DFT results

| Crystal | Method | Remark | Result |
|---|---|---|---|
| gas-phase reaction MoCl5(NH3) → MoCl5 + NH3 | ωB97M(2)//PBE0-D3(BJ) | this method missed its lab check | bond strength as the dissociation enthalpy at T = 298 K 107.2 kJ/mol |
| gas-phase reaction GeH3(NEtMe) → GeH3 + NEtMe | ωB97M-V//PBE0-D3(BJ) | not checked against measurements | bond strength as the dissociation enthalpy at T = 298 K 288.6 kJ/mol; ΔG_rxn at 298 K and 1 bar 237 kJ/mol; ΔG_rxn at 500 K and 1 bar 202 kJ/mol; ΔG_rxn at 700 K and 1 bar 168 kJ/mol |
| gas-phase reaction InCl2(OEt) → InCl(OEt) + Cl | r2SCAN-D4//PBE0-D3(BJ) | not checked against measurements | bond strength as the dissociation enthalpy at T = 298 K 353.8 kJ/mol |
| gas-phase reaction V(NtBu)(OtBu)3 → V(NtBu)(OtBu)2 + OtBu | r2SCAN-D4//PBE0-D3(BJ) | not checked against measurements | bond strength as the dissociation enthalpy at T = 298 K 367.3 kJ/mol |